Calculated properties

## cubic ErMg(100) covered by cubic Al(100)
r2SCAN+rVV10 results
separation work: 2.42 J m⁻²
shortest interfacial contact distance: 2.90 Å
contact potential difference Φ(Al) − Φ(ErMg): 1.21 eV

## Ti3P [Pnma], (201) surface
PBEsol results
E_vac − EF: 3.90 eV

## tetragonal Sr₃SiO₅(110) covered by rhombohedral Ga₂O₃(011̄2)
r2SCAN+rVV10 results
separation work: 1.56 J m⁻²
shortest interfacial contact distance: 1.83 Å
interface dipole: 2.20 eV

## hexagonal CdS(112̄0) grown on monoclinic Nb₂O₅(111)
r2SCAN+rVV10 with HSE06 band edges results
valence band offset Ev(CdS) − Ev(Nb₂O₅): 1.34 eV
conduction band offset Ec(CdS) − Ec(Nb₂O₅): -0.574 eV

## cubic Si(110) grown on hexagonal AlN(112̄0)
r2SCAN+rVV10 with HSE06 band edges results
valence band offset Ev(Si) − Ev(AlN): 2.91 eV
conduction band offset Ec(Si) − Ec(AlN): -1.62 eV
measured: the interface of Si with AlN: valence band offset 2.8 eV (in size, film, XPS), conduction band offset 2.3 eV (AlN's edge is the higher, film, evaluated from XPS band alignment)

## cubic SrTiO₃(100) grown on tetragonal BiOI(001)
r2SCAN+rVV10 with HSE06 band edges results
valence band offset Ev(SrTiO₃) − Ev(BiOI): 0.569 eV
conduction band offset Ec(SrTiO₃) − Ec(BiOI): 1.89 eV

## cubic BAs(100) covered by hexagonal TaB₂(101̄2)
r2SCAN+rVV10 results
shortest interfacial contact distance: 2.07 Å

## C2/c Ta2O5(100) on Fm-3m HfO2(110)
r2SCAN+rVV10 results
separation work: 2.00 J m⁻²
shortest interfacial contact distance: 1.99 Å
interface dipole: 2.04 eV